DD-r2SCANH gives InNbO4 [Pnc2] (+2.4% biaxial strain in the (001) plane, other dimensions held) a calculated smallest direct gap of 5.381 eV. PBEsol gives PdNiCuSn [I-4m2] an elastic constant C13 of 155.1 GPa, an elastic constant C33 of 214.3 GPa, an elastic constant C44 of 69.59 GPa, a Drude plasma energy (mean over directions) of 6.539 eV, a Drude plasma energy (in the basal plane) of 5.722 eV and a Drude plasma energy (along c) of 7.925 eV. HSE06 predicts that chromium selenide (CrSe2) [P-3m1, trigonal] has a net magnetic moment of 0.80 μB/atom. MACE-MPA-0 (machine-learned potential) gives Zr4CuSnC2 [P-6m2] (remark: without LO-TO splitting) a highest zone-center phonon frequency of 455 cm-1. HSE06+BSE gives TeP2O6F2 [P-3] a binding energy of the lowest direct exciton of 0.802 eV, an energy of the lowest bright exciton of 4.338 eV and a refractive index at 589 nm with excitons of 1.867. B1WC predicts that Si3Ge7 [R3m, rhombohedral] has a calculated band gap of 1.09 eV. r²SCAN predicts that Cu2InAlSeS3 [P1] has a lowest optical phonon at the zone centre (negative if imaginary) of 68.83 cm⁻¹. r²SCAN predicts that the Sc-Rh-Pd compound ScRhPd2 [P4/mmm, tetragonal] has a formation energy of -0.74 eV/atom. PBEsol predicts that TiMoCN [R-3m, rhombohedral] has a volume of 9.8 Å³/atom. PBEsol predicts that CdTl4P4S [R3m, rhombohedral] (under 1.5 GPa) has a calculated band gap of 0.00 eV. PBEsol predicts that Cd2HgSeTe2 [Cm, monoclinic] has a shear modulus (Hill average) of 14.21 GPa, a Young's modulus (Hill average) of 38.52 GPa, a Poisson's ratio (Hill average) of 0.356, a longitudinal speed of sound in a polycrystal of 3.116 km/s, a transverse speed of sound in a polycrystal of 1.475 km/s and an elastic Debye temperature of 155.3 K. PBEsol gives barium lithium aluminum sulfide (BaLi2AlS4) [I222, orthorhombic] (remark: doubtful) a resistivity from phonons at 300 K (in the basal plane) of 296.6 μΩ cm, a resistivity from phonons at 300 K (along c) of 619.4 μΩ cm, an electron-phonon coupling constant λ of 1.290 and an electrons' mean free path at 300 K of 1.402 nm.